Computed values

PBEsol gives NaVS$_2$ in C2/m, #12 (biaxially strained by +4.5% in the (001) plane, cell otherwise fixed) (remark: doubtful) a DOS near E$_F$ (about ±0.4 eV) of 0.751 states/eV per atom.
LDA gives ordered Zr$_{0.5}$Ti$_{0.5}$SnTe$_4$ in P2/m, #10 (+1.6% equibiaxial strain in (100)) a DOS near E$_F$ (about ±0.4 eV) of 0.585 states/eV per atom, a strain energy of 2.804 meV/atom and an average in-plane stress (tensile positive) of 0.872 GPa.
r2SCAN+rVV10 predicts that AlB$_2$N$_3$ in P6$_3$/mmc, #194 has a DOS near E$_F$ (about ±0.4 eV) of 0.368 states/eV per atom.
LDA gives Ir$_3$CuAl$_{12}$ in Pmm2, #25 a DOS near E$_F$ (about ±0.4 eV) of 0.274 states/eV per atom.
r2SCAN predicts that Ti$_3$WSi$_8$ in Amm2, #38 (lattice parameters set to Ti$_3$WAl$_8$ values) has a DOS near E$_F$ (about ±0.4 eV) of 0.630 states/eV per atom.
LDA gives YCu$_4$Al$_8$ in I4/mmm, #139 a DOS near E$_F$ (about ±0.4 eV) of 0.279 states/eV per atom.
PBEsol gives TiTaAlC in P-6m2, #187 a DOS near E$_F$ (about ±0.4 eV) of 0.336 states/eV per atom and a relative energy vs. the P-3m1 ordering with 0% heteroatomic pairs of -32.68 meV/atom.
PBE gives NbW$_2$MoSi$_8$ in Cmmm, #65 (-1.5% equibiaxial strain in (100)) (remark: doubtful: the average over energy may be far from the value at the Fermi level itself, and can even change the other way) a DOS near E$_F$ (about ±0.4 eV) of 0.224 states/eV per atom.
r2SCAN+rVV10 gives Sn$_4$GeSi$_7$ in Cm, #8 (-1% [010] uniaxial strain) a DOS near E$_F$ (about ±0.4 eV) of 0.123 states/eV per atom.
r2SCAN+D3(BJ) predicts that GaB$_5$N$_5$P in P3m1, #156 has a DOS near E$_F$ (about ±0.4 eV) of 0.246 states/eV per atom.
r2SCAN predicts that ordered NiGe$_{0.125}$Si$_{0.875}$ in Pm, #6 (-1.5% equibiaxial strain in (100)) has a DOS near E$_F$ (about ±0.4 eV) of 0.253 states/eV per atom, a strain energy of 4.943 meV/atom and an average in-plane stress (tensile positive) of -4.365 GPa.
PBE predicts that MoSb$_2$ in Pnnm, #58 has a DOS near E$_F$ (about ±0.4 eV) of 0.851 states/eV per atom.
r2SCAN predicts that Fe$_7$Co$_4$Ni$_3$ in P4/mmm, #123 has a DOS near E$_F$ (about ±0.4 eV) of 0.614 states/eV per atom, a spin polarization near the Fermi level of -57.52 % and a maximum site-projected spin moment of 3.141 μ_B.
PBEsol predicts that Mg$_2$AsO$_5$ in Pnnm, #58 (-3% strain along [010], no Poisson relaxation) (remark: doubtful) has a DOS near E$_F$ (about ±0.4 eV) of 0.474 states/eV per atom.
PBE gives CrAl$_2$N$_3$ in Pmmn, #59 (lattice parameters set to TiAl$_2$N$_3$ values) (remark: doubtful) a DOS near E$_F$ (about ±0.4 eV) of 0.153 states/eV per atom and a spin polarization near the Fermi level of 42.69 %.
r2SCAN+D3(BJ) predicts that In$_2$PI in P3m1, #156 has a DOS near E$_F$ (about ±0.4 eV) of 0.168 states/eV per atom.
r2SCAN gives W$_5$Mo$_2$C$_7$ in Cm, #8 (+3.6% [001] uniaxial strain) a DOS near E$_F$ (about ±0.4 eV) of 0.164 states/eV per atom, a strain energy of 26.40 meV/atom and a uniaxial tensile stress (negative in compression) of 21.97 GPa.
PBEsol predicts that a two-dimensional crystal of CuO (cupric oxide) (lattice parameters set to SnO values) has a DOS near E$_F$ (about ±0.4 eV) of 0.441 states/eV per atom.
rVV10 predicts that MoSi$_2$C$_3$ in P3m1, #156 (+1.5% equibiaxial strain in (0001)) has a DOS near E$_F$ (about ±0.4 eV) of 0.363 states/eV per atom, a strain energy of 6.825 meV/atom and an average in-plane stress (tensile positive) of 6.461 GPa.
RPBE predicts that PtPd$_2$Ni$_5$Si$_8$ in Pm, #6 has a DOS near E$_F$ (about ±0.4 eV) of 0.275 states/eV per atom.
LDA predicts that NiAg$_{11}$Sn$_3$Sb in Pm, #6 (-1% equibiaxial strain in (100)) has a DOS near E$_F$ (about ±0.4 eV) of 0.320 states/eV per atom.
optB86b-vdW gives Nb$_2$CN in Imma, #74 a DOS near E$_F$ (about ±0.4 eV) of 0.373 states/eV per atom.
PBEsol predicts that ordered Ta$_{0.5}$Nb$_{0.5}$W in C2/m, #12 (C2/m configuration, 44% heteroatomic pairs) has a DOS near E$_F$ (about ±0.4 eV) of 0.681 states/eV per atom and a total-energy difference E − E(ordered P2/m) of -2.593 meV/atom.
PBE gives Pd$_2$NBr in P4$_2$, #77 a DOS near E$_F$ (about ±0.4 eV) of 0.605 states/eV per atom.
RPBE gives TiW$_2$NbO$_8$ in Pmmm, #47 a DOS near E$_F$ (about ±0.4 eV) of 0.468 states/eV per atom.
LDA predicts that SnZrNb2S8 in P3m1 has a DOS near E$_F$ (about ±0.4 eV) of 0.347 states/eV per atom.
PBEsol predicts that RuCo$_2$Ni$_2$Si$_{10}$ in I4mm, #107 (-0.75% equibiaxial strain in (001)) has a DOS near E$_F$ (about ±0.4 eV) of 0.286 states/eV per atom, a strain energy of 0.814 meV/atom and an average in-plane stress (tensile positive) of -1.358 GPa.
PBE predicts that Ta$_2$SnPbS$_4$ in P-6m2, #187 (remark: doubtful) has a DOS near E$_F$ (about ±0.4 eV) of 0.315 states/eV per atom.
r2SCAN gives FePd$_2$Pt in Fmmm, #69 (spin-polarized, FM) a DOS near E$_F$ (about ±0.4 eV) of 0.710 states/eV per atom, a spin polarization near the Fermi level of -34.16 % and a maximum site-projected spin moment of 3.478 μ_B.
PBE gives NbW$_3$S$_2$Se$_6$ in Cm, #8 (biaxially strained by +1.6% in the (001) plane, cell otherwise fixed) (remark: doubtful: the average over energy may be far from the value at the Fermi level itself, and can even change the other way) a DOS near E$_F$ (about ±0.4 eV) of 0.270 states/eV per atom.
PBE predicts that Co$_3$S$_4$ (tricobalt tetrasulfide) in Fd-3m, #227 (+1.5% equibiaxial strain in (110)) has a DOS near E$_F$ (about ±0.4 eV) of 0.686 states/eV per atom, a strain energy of 3.855 meV/atom and an average in-plane stress (tensile positive) of 3.009 GPa.
PBEsol gives CrWMoO$_9$ in P2/m, #10 a DOS near E$_F$ (about ±0.4 eV) of 0.225 states/eV per atom.